Calculations on the recoil ejection of HfF from the surface of reconstructed bare monoclinic HfO₂(001) with O then replaced by 2 F at 11.4 per nm² (20.23 eV recoil along the outward surface normal applied to HfF as a unit, bridging ligands included, 2 Hf-O, 4 Hf-F and 1 F-Hf surface bonds, Hf 1.22 Å beneath the topmost atom, 1.06 nm² supercell, T = 0 K, single MD trajectory) with r2SCAN molecular dynamics (remark: may be off, as the trajectory didn't conserve energy well) yield a ΔPE at 131.63 fs of 11.41 eV, a ΔPE at 159.53 fs of 12.18 eV, a ΔPE at 192.32 fs of 11.55 eV, a ΔPE at 231.48 fs of 14.53 eV, a ΔPE at 271.25 fs of 13.08 eV and a ΔPE at 310.25 fs of 14.76 eV.
Calculations on the recoil ejection of AlCl from the surface of initially unterminated α-Al₂O₃(0001) carrying O-to-2 Cl replacements at 2.9 per nm² (kick along the outward normal to the group fragment of 1 Al and 1 Cl as a whole, which has 2 Al-O and 2 Al-Cl bonds to the surface and whose Al lies 1.64 Å below the highest atom, 1.37 nm² cell at 0 K, one trajectory after a recoil of 9.496 eV) with r2SCAN molecular dynamics (remark: may be off, as the trajectory didn't conserve energy well) yield a ΔPE at 104.2 fs of 5.32 eV, a ΔPE at 127.23 fs of 5.26 eV and a ΔPE at 149.17 fs of 6.24 eV.